DFT results

- tetragonal Ti2CN in I41/amd, boron hopping between interstitial positions, highest-energy transition state of (001) in-plane migration, B with 1 N and 1 C neighbors: DFT (r2SCAN) minimum B-N distance 1.40 Å, minimum B-C distance 1.48 Å, shortest distance from B to any Ti site of the undistorted host lattice 1.38 Å, boron hopping distance 1.65 Å